HSE06 predicts that InS in I4/mmm has a calculated least direct gap of 1.66 eV and a calculated band gap with spin-orbit coupling of 0.62 eV. Measurements on InS (β, orthorhombic) find a smallest direct gap of 2.58 eV. Measurements on InS (β, orthorhombic, Pnnm) find a band gap of 2.07 eV (indirect).